crystal  symmetry  case  method  density of states within about 0.4 eV of the Fermi level [states/eV per atom]
tetragonal Ca6TaO8  I4/mmm  F_O defect (6-fold site), 1 out of 16  HISS  0.175
monoclinic Ru2RhCo3Al6  Pm  neutral V_Co defect (site 2 of 3), 36-atom supercell  HISS  0.171
tetragonal BaNi2SnSb  P4/nmm  neutral V_Ba defect, 30-atom supercell  GGA-PBEsol  0.708
SrMg5Zn2  Immm  In substituting for Mg (10-fold site), 1 in 15  r2SCAN meta-GGA  0.439